Calculated properties

We ran r2SCAN on chalcopyrite beryllium silicon nitride (temperature: 300) and found that its r2SCAN BTE lattice thermal conductivity along c at 300 K is 204.44 W/(m·K).
When Sr4Ga8Ge15 (R3) is calculated with HSE06, the calculated electronic band gap is 0.78 eV.
We ran r2SCAN+rVV10 on PdSiS (P213) and found that its shear modulus is 71 GPa and its Young's modulus E is 181 GPa.
When CsCu3O2 (P-3m1) is calculated with HSE06, the calculated electronic band gap is 2.89 eV.
When Tl4PbBi3 (I4/mmm) is calculated with r2SCAN, the net magnetic moment μ is 0.00 μ_B/atom.
When Hf5MoN6 (C2/m) is calculated with r2SCAN, intrinsic part, bands filled at 300 K, the collinear spin Hall conductivity from r2SCAN with spins parallel to the spin current is 88 ħ/e S/cm and the σSH (r2SCAN) is -71 ħ/e S/cm.
We ran r2SCAN, from the elastic constants on LaAcAl2O6 (P4/mmm) and found that its longitudinal sound velocity vl (polycrystalline average) is 7.15 km s⁻¹, its polycrystalline transverse sound velocity is 4.25 km s⁻¹ and its Debye temperature (TD) derived from the elastic tensor is 623 K.
We ran r2SCAN on Sc3SnB (Pm-3m) and found that its shear modulus is 75 GPa and its Young's modulus E is 175 GPa.